DFT results

Crystal & Case & Theory & Remark & Result \\
\hline
H interstitial near the interfaces of a Hf0.5Zr0.5O2/SiO2/Si(001) gate stack & 3.1 Å into the amorphous Hf0.5Zr0.5O2 from interface 2, the first interface of SiO2 with Hf0.5Zr0.5O2, bonded to 1 O at charge +1, bonded to 2 Hf + 1 Zr at charge -1, Fermi level at the VBM of Si, against H2 molecules & DFT-r2SCAN & one site in one model; the H stays a proton, with its electrons on the stack's own atoms; not checked against measurements & E_form(q = 0) 0.86 eV \\
amorphous oxide with a metal composition of In:Ga:Zn = 3:1:1 & In atom (bonded to 6 O; 2.88 Å from the defect) at interstitial H (charge -1; as H on metal; nearest metals In at 1.7 Å, Ga at 2.4 Å, Ga at 2.9 Å, In at 2.9 Å and In at 3.2 Å) & LAK on r2SCAN geometries & such values missed their lab check, which had only other elements; a learned potential made the glass; usually not the lowest form at this charge & ¹¹⁵In nuclear quadrupole coupling constant (C_Q) 275 MHz \\
gas-phase protolysis Hf(N(CH3)2)3Cp + HI → Hf(N(CH3)2)3I + CpH & - & ωB97X-D3(BJ) & - & r(Hf–I) for the bond formed in the first product 2.74 Å; BO_Mayer(Hf–I) of the new bond in product 1 0.99; Hirshfeld charge q(Hf) in the first product 0.60 e; H-C distance (new bond, second product) 1.11 Å; Mayer bond order of the new H-C bond in the second product 0.92 \\
amorphous oxide with a metal composition of In:Ga:Zn = 1:3:6 & Ga atom (neighbours O at 1.83, 1.85, 1.88 and 2.00 Å; nearest metal Zn at 3.10 Å; 2.0 Å from the defect) at an O vacancy (charge +2; the missing O was bonded to 1 Ga and 3 Zn; nearest metals Ga at 2.0 Å, Zn at 2.1 Å, Zn at 2.7 Å, Zn at 2.8 Å and Ga at 3.4 Å) & HSE06 on r2SCAN geometries & such values missed their lab check; a learned potential made the glass & ⁷¹Ga quadrupole coupling C_Q (eQV_zz/h) 21.2 MHz; EFG asymmetry parameter η 0.41 \\
4H-carborundum & S_{C}–V_{C} center, 4H polytype, charge +2, on the C site with 4 Si at 1.89 Å and the C site with 4 Si at 1.88 to 1.90 Å, atom: Si with 2 C at 1.87 Å, 1 S at 2.39 Å and 1 Si at 2.42 Å, 1.6 Å from the defect & PBEsol ΔSCF on r2SCAN geometries & such values missed their lab check; the frozen core may make Si's shifts 10 to 20% too large & silicon 2p core-electron binding energy minus its value at the same site in the defect-free lattice 0.81 eV; Si 2p core-level shift with respect to the site-averaged pristine bulk value 0.83 eV \\
α-AlF3(01-12) (CN = 5 site) & reaction Al* + 3 F* + CH3COOH(g) → Al vacancy + AlF2(CH3COO)(g) + HF(g) at a top Al atom (originally bonded to 5 F), A = 1.92 nm² per surface cell & RPBE//r2SCAN+rVV10 & r2SCAN+rVV10 missed its lab check on which materials etch & energy of the overall reaction per atom removed 2.93 eV \\
wet-chemical Ge-Si bond oxidation in SiGe (GeH(SiH3)2-SiH3 cluster) by aqueous H2O2 containing HF & 3 additional explicit water molecules, 1 M preassociated etchant, stepwise oxidation & PBE0-D3(BJ)/SMD//B3LYP-D4 & this method missed its lab check; the change with temperature is unreliable; ωB97M-V's barriers for Ge and SiGe are far above those from measured etch rates & log10 of the Eyring rate constant per bond (s⁻¹) at 80 °C and 1 M preassociated etchant -5.4 \\
amorphous SiO2 with 1.4 × 10¹⁴ free OH groups/cm² & etch step (*O)3Si(OH) + HF(g) + HF(g) → (*O)3SiF + HF(g) + H2O(g) (HF replacing OH, with a second HF as the proton's relay), Si site with initial Si-O bond lengths of 1.62, 1.64, 1.64 and 1.66 Å, cleavage of the 1.62 Å bond, 1.45 nm² surface cell & HSE06-D3(BJ)//r2SCAN+rVV10 with a ωB97M-V cluster correction & not checked against measurements; one patch of a glass that a learned potential made; one site of one small amorphous model; the surface is metastable, as it has a lower form & total adsorption energy of the two co-adsorbed reactants (negative for exothermic adsorption) -1.19 eV \\
amorphous Ga-Zn-O with Ga:Zn = 2:1 & O atom (bonded to 2 Ga and 2 Zn at 1.83 to 2.22 Å), defect-free quenched configuration #3 & LAK on r2SCAN geometries & such values missed their lab check; a learned potential made the glass; the sign means little, as η is near 1 & oxygen-17 quadrupolar coupling C_Q -2.60 MHz \\
reaction Sc(N(CH3)2)3(g) + SiH4(g) → ScSi(s) + CH3NCH2(g) + 2 HCN(g) + 7/2 H2(g) + 2 CH4(g) & - & ωB97M-V with measured sublimation enthalpies and rev-vdW-DF2's formation energy of the solid & this method missed its lab check & ΔrH(298 K) 1.76 eV \\
CH3CH(CH3)NCHCHNC(CH2)CH3 adsorbed on the NiSi (010) facet terminated by nickel and silicon (b axis shortest, c axis longest) & - & rev-vdW-DF2 & this method missed its lab check on binding energies & adsorption free energy in the harmonic approximation at 200 °C and 10 Pa -2.46 eV; adsorption free energy in the harmonic approximation at 300 °C and 10 Pa -2.12 eV; adsorption free energy in the harmonic approximation at 400 °C and 10 Pa -1.77 eV \\
O_i near the o-Hf0.5Zr0.5O2(100)/a-Al2O3 interface & 2.4 Å inside a-Al2O3 from interface 1, Al coordination number 4 (q = 0) and 3 (q = -2) & HISS & one site in one model; not converged with the cell's size; the same calculation in HSE06 missed its lab check & effective correlation energy U (negative for negative-U behavior), charge state -1 -0.83 eV \\